According to r²SCAN+rVV10, C8H10O4 (space group P-1) has an energy separation ΔE to the next valence band of 0.06 eV.

According to r²SCAN shifted to the HSE06 gap, Sr6CaHf(BO3)6 (space group R-3, #148) has a direct absorption onset at α = 1 μm⁻¹ of 6.68 eV, a calculated E_onset − E_g of 0.22 eV, a direct absorption onset at α = 10 μm⁻¹ of 6.82 eV, a coefficient of direct absorption for 589 nm light of 0.00 per μm and an ideal solar cell efficiency η (thickness L = 0.5 μm, direct absorption) of 0.0 %.

At the r²SCAN level, Co3S8 (space group R-3, #148) shows a V/N of 15.0 Å³ per atom.

At the HSE level, RbKAs (space group Pmma, #51) shows a calculated energy band gap of 0.09 eV.